Calculated properties

1. Ti2NiCN2 [P3m1, no. 156]: GGA-PBEsol density of states within about 0.2 eV of the Fermi energy 0.512 states/eV per atom
2. Zn8S4Se3Te [P3m1]: GGA-PBE volume per atom 22.5 A^3/atom